According to r2SCAN, an O atom (bonded to 2 In and 2 Zn; 3.90 Å from the defect) at interstitial H (charge +1; as a hydroxyl; nearest metals Ga at 2.3 Å, In at 2.7 Å, In at 2.7 Å, In at 2.9 Å and In at 2.9 Å) in amorphous InGaZnO_x (In/Ga/Zn molar ratio 3/1/2) (remark: not checked against measurements; a learned potential made the glass; includes a lasting rearrangement of the glass; without the cell's charged background, about 0.2 eV higher per unit of positive charge; with the core hole its sign may differ) has an initial-state O 1s binding-energy shift (relative to its element's mean in the defect-free film) of 0.13 eV and an initial-state O 1s binding-energy shift (relative to the same atom without the defect) of 0.16 eV.
According to harmonic transition-state theory on rev-vdW-DF2, the reaction SiH2SiH2* → 2 SiH2* on Sc/Si-terminated ScSi(010) (axes c < a < b) (remark: this method missed its lab check on barriers) has a log10 of the forward rate constant in s⁻¹ (200 °C) of 6.1, a log10 of the forward rate constant in s⁻¹ (300 °C) of 7.3, a log10 of the forward rate constant in s⁻¹ (400 °C) of 8.1 and a log10 of the backward rate constant in s⁻¹ (300 °C, per site at unit coverages) of 6.7.
At the HSE06 level, an N dangling bond (backed by two Si and one Ga) near the interface of Si3N4 on the polar faces of Al0.25Ga0.75N (1.3 Å into the amorphous Si3N4 from interface 1, the metal face, (0001), of Al0.25Ga0.75N against Si3N4) (remark: one site in one model) shows a net spin moment (charge state +1) of 0.00 μB, a length of the N atom's shortest bond, to Si (charge state +1) of 1.724 Å and an intrinsic atomic orbital (IAO) charge of the N atom (charge state +1) of -0.99 e.
According to r2SCAN, an O atom (bonded to 2 Ga and 1 Zn at 1.82 to 2.01 Å) in a-Ga-Zn-O (cation ratio Ga:Zn = 2:1) (defect-free, quenched sample 4) (remark: such values missed their lab check; a learned potential made the glass) has a quadrupole coupling C_Q of ¹⁷O of 5.22 MHz and a field-gradient asymmetry η of 0.74.
According to HSE06, a silicon atom occupying an arsenic lattice site in ordered In0.25Al0.75As (P-43m) (an ordered alloy) (remark: not converged with the cell's size; not checked against measurements) has a zero phonon line (electron capture at charge 0) of 1.84 eV, a relaxation energy (electron capture at charge 0) of 0.30 eV, a mean phonon energy (electron capture at charge 0) of 32 meV, a lower bound on the Huang Rhys factor (electron capture at charge 0) of 9.3, a classical barrier to nonradiative capture (electron capture at charge 0) of 2.01 eV and an emission peak if radiative (electron capture at charge 0) of 1.54 eV.
At the HSE06 (partly with r²SCAN force constants) + T-matrix and Boltzmann transport level, Sc on Al's site in alpha-Al2O3 (R-3c) (charge -1, 1 unpaired electron, no free-carrier scattering, 1e20 defects/cm³, 300 K, relaxation-time approximation) (remark: the same calculation in r2SCAN missed its lab check on dopants that give free carriers; the defect's scattering is probably a little low; leaves out scattering by the defect's spin or reorientation) shows a phonon frequency (below which 50% of the heat is carried) of 4.1 THz and a phonon mean free path (below which 50% of the heat is carried) of 49 nm.
According to BEEF-vdW on rev-vdW-DF2 geometries, an ordered monolayer of the alcohol C4H10O (R-OH → RO* + ½ H2, R = butyl) on adsorbate-free Cu(100) surface (4.51 molecules per nm², 2 per cell) (remark: not checked against measurements) has a reaction energy per molecule (from the uncoated surface and the gas, negative if favourable) of -0.37 eV and a work function of the uncoated surface of 4.73 eV.
According to PBE0-D3(BJ) on r²SCAN+rVV10 geometries, one N2 molecule in Y2O3 in non-crystalline form (remark: not checked against measurements; a learned potential made the glass; in some cells the gas is partly an ion, which semilocal DFT favours, or a lower path may be missing, or counted from a lower form of the glass, or one of the path's saddles is unconfirmed, so the barrier may be too low) has a barrier to diffusion (highest point of the easiest path through the glass, relative to the lowest site, median over 5 cells) of 2.67 eV.
According to detailed balance with unit sticking on optB88-vdW//rev-vdW-DF2, Al(C2H5)F2 adsorbed on Al-terminated NiAl(100) (remark: the same calculation in rev-vdW-DF2 missed its lab check on binding energies) has a log10 of the desorption rate constant in s⁻¹ (200 °C) of -9.7, a log10 of the desorption rate constant in s⁻¹ (300 °C) of -4.9 and a log10 of the desorption rate constant in s⁻¹ (400 °C) of -1.6.
At the r2SCAN level, a molybdenum atom occupying a gallium lattice site in zincblende gallium arsenide (F-43m) (net spin 1 μB at charge 0 and 0 μB at charge -1) (remark: the spin is unsure; one charge would lose its carrier to a band; such values missed their lab check) shows a relaxation energy (charge 0, from the geometry of charge -1) of 0.06 eV, a Huang Rhys factor (charge 0, from the geometry of charge -1) of 2.9, an effective phonon energy (charge 0, along the 0/-1 configuration coordinate) of 20 meV, a relaxation energy (charge -1, from the geometry of charge 0) of 0.06 eV, a Huang Rhys factor (charge -1, from the geometry of charge 0) of 2.9 and an effective phonon energy (charge -1, along the 0/-1 configuration coordinate) of 20 meV.
According to ωB97M-V/C-PCM//B3LYP-D4, the water-phase oxidation of Si-H in SiH(NH2)2-H, a model cluster for hydrogen-rich nitride or for polysilazane, by H2O2 (3 further explicit waters, etchant at 1 mol/L, multistep oxidation) (remark: this method missed its lab check) has a Gibbs energy barrier at 25 °C (largest rise from the reactants or any minimum reached first) of 70.3 kJ/mol and a log10 of the Eyring rate per bond in s⁻¹ (25 °C, 1 mol/L of etchant) of 0.5.
At the r²SCAN ΔSCF on r²SCAN+rVV10 geometries level, a C atom (in C5H7O2; bonded to H and 2 C) of reacted acetylacetone (enol) (split into C5H7O2 (on Zr) and H (on O)) on clean m-ZrO2(001) (coverage 0.93 per nm²) (remark: its lab check passed, but had no case like this; the surface is metastable, as it has a lower form; other products may be lower) shows a core-level C 1s binding energy (from the vacuum level of the adsorbate-free surface, calibrated to one measured line) of 290.31 eV.
According to RPBE on rescaled r²SCAN geometries, a free-standing 1.2 nm thick (10-10) film of Al3Ir (P63/mmc) (10 atomic layers, both faces Al-terminated) (remark: not checked against measurements; partly reconstructed from the ideal cut) has an excess energy over the bulk crystal (0 K, surplus atoms referred to Al metal) of 0.207 eV/atom and an excess energy per nominal surface area (0 K, surplus atoms referred to Al metal) of 1.27 J/m².
According to r²SCAN + a Boltzmann size-effect model, Lu2Ni2Al (Immm) ((101) top surface, current along [11-1], single crystal with fully diffuse surfaces) (remark: not checked against measurements; its bulk resistivity comes from a calculation that missed its lab check) has a square-wire resistivity at 295 K (5 nm wide) of 59.9 μΩ cm, a square-wire resistivity at 295 K (10 nm wide) of 42.6 μΩ cm and a square-wire resistivity at 295 K (20 nm wide) of 33.9 μΩ cm.
At the r²SCAN+rVV10 level, one He atom in a-SiO_x with x = 1.75 (simulation cell: Si40O70) (at one cell's bottleneck, in a ring of 7 Si and 6 O atoms, centred 2.45 Å from the nearest atom of the undisturbed glass, closest contact He to O 2.52 Å, at the transition state) (remark: the glass is a bond-switching model) shows a harmonic wavenumber of the guest with the glass held still (highest mode) of 330 cm-1 and a harmonic wavenumber of the guest with the glass held still (2nd highest mode) of 180 cm-1.
According to DD-PBE0 on HSE06 geometries, a sulfur atom occupying a nitrogen lattice site in wurtzite aluminum nitride (charge 0, spin 1/2, about Cs symmetry) has a net spin on all the Al atoms of 0.64 electrons, a net spin on all the N atoms of 0.36 electrons and a net spin on all the S atoms of 0.00 electrons.
At the optB88-vdW on rev-vdW-DF2 geometries level, an ordered monolayer of the thiol C6H5F9S (R-SH → RS* + H*, R = 1H,1H,2H,2H-perfluorohexyl, H* on a surface anion) on bare GaN(10-10) (2.43 molecules per nm², 2 per cell) (remark: this kind of calculation missed its lab check; such changes were mostly too negative) shows a change in work function on coating (the step in the vacuum level, with no band bending) of -0.04 eV.
According to PBEsol on HSE06 geometries, interstitial hydrogen neighboring a cadmium atom occupying a gallium lattice site in cubic gallium phosphide (charge -1, spin 1/2, about C3v symmetry, nucleus: P with 1 H at 1.51 Å, 3 Ga at 2.35 to 2.36 Å and 1 Cd at 2.68 Å, 1.51 Å from the atom with the most spin) (remark: this charge is never the stable one) has a net spin on the atom (in its Voronoi cell) of 0.111 electrons.
According to HSE06, O on N's site next to a vacancy of N in beta-Si3N4 (P63/m) (on the N site with 3 Si neighbours at a mean 1.73 Å and the N site with 3 Si neighbours at a mean 1.74 Å, net spin 0 μB at charge 0 and 1 μB at charge -1, in a metastable form at charge -1) (remark: from an extrapolated curve; such barriers missed their lab check, and real ones can be far lower) has a classical capture barrier from the configuration-coordinate curves (electron capture at charge 0) of 0.05 eV.
According to rev-vdW-DF2, outward S diffusion at RuAl(110) (Al/Ru termination) (1.3 S atoms/nm², from its most stable site 2.15 to 4.3 Å deep to that up to 2.15 Å deep) (remark: not checked against measurements; metastable, as a structure with a displaced host atom lies lower; the saddle leads to a state with a displaced host atom; not the effective barrier, as the route passes a lower minimum that would trap the atom) has an energy of the saddle point relative to the starting site (without zero-point energy) of 0.76 eV.
At the PBEsol level, interstitial N at the coincidence interface of Si-terminated NiSi2(111) with N-terminated TiN(111) (one solute atom per 0.88 nm², matched at 7:12 surface cells, rotated by 10.9°, TiN strained by -2.8% and -2.8%) (remark: the same calculation in r2SCAN missed its lab check; an idealized interface, with no sites tried inside the TiN; the fracture surfaces are metastable; the conductor would break within itself first) shows a Rice-Wang change in the work of separation per solute atom (negative if embrittling) (solute on the NiSi2 fracture surface) of -0.39 eV.
According to r2SCAN, scandium trialuminide (Pm-3m) (L12 structure, under a constant hydrostatic pressure of 4 GPa, in tension along [111], other stresses relaxed, stress and strain counted from the hydrostatic state) has a true tensile stress (at 1% tensile strain) of 2.22 GPa, a true tensile stress (at 2.5% tensile strain) of 5.21 GPa, a true tensile stress (at 5% tensile strain) of 9.47 GPa, a true tensile stress (at 7.5% tensile strain) of 12.9 GPa, a true tensile stress (at 10% tensile strain) of 15.7 GPa and a true tensile stress (at 12.5% tensile strain) of 18.0 GPa.
According to r2SCAN, an O atom (bonded to 1 In and 3 Zn; 3.94 Å from the defect) at an O vacancy holding two H (charge +2; as one H on metal and a hydroxyl; the missing O was bonded to 2 In and 2 Zn; nearest metals Zn at 1.9 Å, In at 2.1 Å, Zn at 2.6 Å, In at 3.0 Å and In at 3.6 Å) in a-In-Zn-O (cation ratio In:Zn = 1:1) (remark: such values missed their lab check; a learned potential made the glass) has a quadrupole coupling C_Q of ¹⁷O of -1.84 MHz and a field-gradient asymmetry η of 0.29.
According to G0W0@ωB97X-D3(BJ)//ωB97X-D3(BJ), gaseous Co(CO)2(NO)(thf) (name: dicarbonyl(nitrosyl)(tetrahydrofuran)cobalt) (remark: not checked against measurements; spin-contaminated) has a binding energy of occupied level 7 (counted from the highest, with levels of like energy grouped) of 11.2 eV, a binding energy of occupied level 8 (counted from the highest, with levels of like energy grouped) of 11.2 eV, a binding energy of occupied level 9 (counted from the highest, with levels of like energy grouped) of 12.7 eV, a binding energy of occupied level 10 (counted from the highest, with levels of like energy grouped) of 12.9 eV, a binding energy of occupied level 11 (counted from the highest, with levels of like energy grouped) of 13.3 eV and a binding energy of occupied level 12 (counted from the highest, with levels of like energy grouped) of 13.4 eV.
According to r²SCAN on r²SCAN+rVV10 geometries, a surface O atom (bonded to 2 Hf, and to C of the adsorbate; level with the adsorbate-free surface's top heavy atom) beside intact adsorbed dicobalt hexacarbonyl tert-butylacetylene on clean m-HfO2(-111) (coverage 0.76 per nm²) (remark: at best metastable, as a reacted form is lower) has a Bader charge of O (ground state) of -1.30 e and a Bader charge of O (with the core hole, counting its charge) of -0.78 e.
At the ωB97M-V/SMD//B3LYP-D4 level, the first transition state in the aqueous cleavage of the Si-Si bond of Si(OH)3-SiH2SiH3 (a cluster model of silicon) by OH⁻ (3 further explicit waters, etchant at 1 mol/L, associative path; at this point: Si-O forms) shows a Si-Si Wiberg bond order (bond to the leaving group) of 0.88, an intrinsic atomic orbital charge on the central Si of 1.53 e, an intrinsic atomic orbital charge on the leaving Si of 0.12 e and a Si-O Wiberg bond order (forming bond) of 0.18.
According to harmonic transition-state theory on optB88-vdW//rev-vdW-DF2, the dissociation of adsorbed CH2CHCHCH2 into adsorbed CH2CHCCH2 and H on O-precovered Rh(211) (5.6 O atoms per nm²) (1.07 nm² cell) (remark: the same calculation in rev-vdW-DF2 missed its lab check on clean surfaces' barriers; the layer rearranges into a higher form than its reference, and a lower one may exist; the search may have missed a lower arrangement of the layer) has a log10 of the forward rate constant in s⁻¹ (200 °C) of 0.6, a log10 of the forward rate constant in s⁻¹ (300 °C) of 2.7, a log10 of the forward rate constant in s⁻¹ (400 °C) of 4.2 and a log10 of the backward rate constant in s⁻¹ (300 °C, per site at unit coverages) of 8.2.
According to r²SCAN + transition-state theory with a kT/h prefactor, a regular O atom near the interface of SiO2 on 4H-SiC(1-100) (1.1 Å into the amorphous SiO2 from interface 1, total charge +1, reaction: H in a bond of the channel → H on the interface's O) (remark: one path at one site in one model; not checked against measurements) has a log10 of the zero-point-corrected forward rate per second (at 125 °C) of -0.8, a log10 of the zero-point-corrected forward rate per second (at 400 °C) of 5.0, a log10 of the zero-point-corrected reverse rate per second (at 125 °C) of -9.8 and a log10 of the zero-point-corrected reverse rate per second (at 400 °C) of -0.3.
At the r²SCAN+rVV10//rev-vdW-DF2 level, the reaction MoCp2Cl2* → Mo(cyclo[CCHCHCHCH])CpCl2* + H* on Mo(110) precovered with 3.4 C2H5 per nm² (1.75 nm² cell) (remark: the same calculation in rev-vdW-DF2 missed its lab check on clean surfaces' barriers; further bonds break past the saddle) shows an energy of the transition state less that on the clean surface, both relative to the gas of 0.30 eV.
At the PBE0-D3(BJ) on r²SCAN+rVV10 geometries level, the reaction Ta-N + H2 → Ta-H + H-N of one molecule with one Ta-N bond in amorphous Ta3N5 (mean over 3 typical bonds) (remark: the same calculation in r2SCAN+rVV10 missed its lab check on reaction energies; a learned potential made the glass; the search is unsure in glasses with a metal; many such bonds gave no path; at some sites the attacked bond doesn't fully break) shows a reaction energy (from the free gas and the empty glass, negative if favourable) of 0.54 eV.
At the r²SCAN-D4//rev-vdW-DF2 level, solid In2(tmeda)(Me)6 (molecular crystal, space group P21/c, 2 formula units per primitive cell, hypothetical packing copied from the Ga analogue) (remark: the same calculation in rev-vdW-DF2 missed its lab check on differences between like compounds; melting and decomposition are ignored; this method overstates metal-organics' vapor pressures, on average over tenfold; the real compound may be bridged, and far less volatile; a very soft mode may overstate the entropy and pressure) shows a log10 of the vapor pressure in Pa (25 °C) of 0.4.
At the LAK on r²SCAN geometries level, a Ga atom (bonded to 4 O; 2.77 Å from the defect) at an O vacancy with one H 2.6 Å away (charge -1; as H on metal; the missing O was bonded to 3 In and 1 Ga; the metals nearest to the vacant site are In at 1.7 Å, Ga at 2.2 Å, In at 2.2 Å, Ga at 2.5 Å and Ga at 3.5 Å) in a-In-Ga-O (cation ratio In:Ga = 2:1) (remark: such values missed their lab check; a learned potential made the glass; metals trap two of the electrons, and in HSE06 such forms are almost never as stable as charge +1; the sign means little, as η is near 1) shows a quadrupole coupling C_Q of ⁷¹Ga of -14.7 MHz.